With r2SCAN shifted to the HSE06 gap, we obtain for RbNa2GaO3 (Cmcm, #63) a long-wavelength limit of the optical refractive index n_∞ of 1.68, an ε_∞ of 2.82, a refractive index at 589 nm of 1.71, a birefringence Δn at long wavelengths of 0.019, a refractive-index anisotropy at 589 nm of 0.020 and a constringence of 33.